Calculated properties

- trigonal LuTeI in #156: r²SCAN+rVV10 m* of holes parallel to the (001) plane 1.1 mₑ, c-axis hole effective mass 1.6 mₑ
- tetragonal CaCs2GeI6 in #123: r²SCAN+rVV10 m* of holes parallel to the (001) plane 0.12 mₑ, c-axis hole effective mass 7.9 mₑ
- monoclinic Cu3(PO4)2·H2O in #15: r²SCAN hole effective mass along the a axis 3.5 mₑ, m*h,b 24 mₑ
- KBaAsS3 in P21/c: r²SCAN+rVV10 hole effective mass at 10° from [101] 0.94 mₑ, m*h,b 4.8 mₑ, hole effective mass at 9° from [10−1] 5.1 mₑ
- rhombohedral GdSiO in #166: r²SCAN m* of holes parallel to the (001) plane 3.2 mₑ, c-axis hole effective mass 0.45 mₑ
- monoclinic Zn2As2O7 in #12: r²SCAN m*h,b 0.91 mₑ, hole effective mass at 15° from [101] 1.6 mₑ, hole effective mass at 4° from [10−1] 7.2 mₑ
- orthorhombic NiLi2Cl4 in #65: r²SCAN+U c-axis hole effective mass 0.65 mₑ, hole effective mass along the a axis 16 mₑ
- triclinic Zr3Tm4O12 in #2: r²SCAN effective hole mass along a direction 16° from the a axis 1.8 mₑ, mh at 16° to the (001) plane normal 3.5 mₑ, hole effective mass at 16° from the b axis 6.5 mₑ
- monoclinic V2NaO4 in #15: r²SCAN+U c-axis hole effective mass 1.0 mₑ, m*h,b 4.2 mₑ, hole effective mass perpendicular to the bc plane 6.2 mₑ
- monoclinic AuCuNa4As2 in #12: r²SCAN mh at 3° to the (001) plane normal 0.14 mₑ, effective hole mass along a direction 3° from the a axis 1.3 mₑ, m*h,b 16 mₑ
- tetragonal CuAgF3 in #139: r²SCAN m* of holes parallel to the (001) plane 0.99 mₑ
- monoclinic PuLiRbS3 in #11: r²SCAN+rVV10 m*h,b 0.39 mₑ, hole effective mass at 2° from [101] 8.2 mₑ
- tetragonal Gd2O2Te in #139: r²SCAN m* of holes parallel to the (001) plane 0.35 mₑ, c-axis hole effective mass 4.3 mₑ
- monoclinic Ba4PNI2 in #10: r²SCAN+rVV10 m*h,b 2.2 mₑ, effective hole mass along a direction 8° from the a axis 5.5 mₑ, mh at 8° to the (001) plane normal 21 mₑ
- orthorhombic C12H12EuNaO12 in #20: r²SCAN+rVV10 c-axis hole effective mass 1.1 mₑ
- monoclinic GaTeSe2 in #6: r²SCAN+rVV10 m*h,b 0.37 mₑ, effective mass of holes at 13° to the bc-plane normal 8.0 mₑ, hole effective mass at 13° from the c axis 20 mₑ